gaseous WCl2⁺ (cation of: tungsten dichloride) was studied in ωB97M-V//ωB97X-D3(BJ), where its ground-state spin multiplicity equals 4.
A substitutional Ge atom next to H at an interstitial site in Si (charge 0, spin 1/2, about C3v symmetry, nucleus: Ge with 1 H at 1.71 Å and 3 Si at 2.36 Å, part of the defect and with the most spin) was studied in PBEsol on HSE06 geometries (remark: this charge is never the stable one; probably depends on the cell's size; the isotropic part lacks core polarization), where its isotropic ⁷³Ge hyperfine coupling a equals -23.9 MHz and its axial ⁷³Ge hyperfine coupling b (A∥ = a + 2b) equals -7.53 MHz.
Within LAK + a wind-force scattering model, the vacancy-mediated Si self-diffusion jump in CaSi₂ [R3̄m, no. 166] (Si(6c) → Si(6c) jump between equivalent sites, d = 2.38 Å, fractional displacement (-0.33, 0.33, 0.03), site with nearest neighbor Si at 2.38 Å) (remark: the same calculation in r2SCAN missed its lab check; may be far off, as the crystal has few carriers) is found to have an electron-wind coefficient K, the wind's effective charge times the resistivity (negative if pushed along the electron flow) (current along the jump) of -647 μΩ cm.
The reaction SiH2Cl2(g) → SiHCl2* + H* (dissociative adsorption; SiHCl2 goes to the C atom and H to the Si atom) at an atom of a step's edge and a top atom bonded to it (bare C and bare Si) on stepped 4H-SiC(0001) surface with bilayer steps, H-terminated except at the reaction site (2.62 nm² supercell) was studied in RPBE//r²SCAN+rVV10 (remark: not checked against measurements), where its adsorption energy before reaction (negative if bound) equals 0.13 eV and its reaction energy (from the separated reactants to the product) equals -1.47 eV.
Within scalar-relativistic r²SCAN, the O–Sb pair (neutral atoms, isolated) (lowest electronic state found, positive when Sb carries the partial positive charge) is found to have a dipole moment (0.5 Å apart) of 1.98 D, a dipole moment (0.6 Å apart) of 1.85 D, a dipole moment (0.7 Å apart) of -1.61 D, a dipole moment (0.8 Å apart) of -2.03 D, a dipole moment (0.9 Å apart) of -3.17 D and a dipole moment (1 Å apart) of -1.99 D.
the step in which adsorbed IrF₆ and adsorbed H react to give adsorbed IrF₅ and adsorbed HF on Al/Ir-terminated IrAl(110) was studied in RPBE//rev-vdW-DF2 (remark: this method puts whole depositions too far uphill; the surface itself rearranges), where its reaction energy (each species adsorbed separately) equals -1.38 eV.
a free-standing (001) film of 6 cation layers cut from monoclinic (P21/c) HfO2 (with 2 × (O replaced by 2 F) on each face per 26 Å² cell) was studied in r²SCAN+rVV10 (remark: not checked against measurements), where its spacing between cation layers 1 and 2 (counted from the surface, mean of both faces) equals 2.628 Å, its spacing between cation layers 2 and 3 (counted from the surface, mean of both faces) equals 2.591 Å and its spacing between cation layers 3 and 4 (counted from the surface, mean of both faces) equals 2.591 Å.
A vacancy of N next to a vacancy of Si in Si2N2O [Cmc21] (charge +1, spin 1, about C1 symmetry, nucleus: Si with 1 O at 1.62 Å and 3 N at 1.72 to 1.74 Å, 1.72 Å from the atom with the most spin, mean of 2 alike) was studied in PBEsol on HSE06 geometries (remark: the isotropic part lacks core polarization), where its isotropic ²⁹Si hyperfine coupling a equals 14.1 MHz and its axial ²⁹Si hyperfine coupling b (A∥ = a + 2b) equals -0.35 MHz.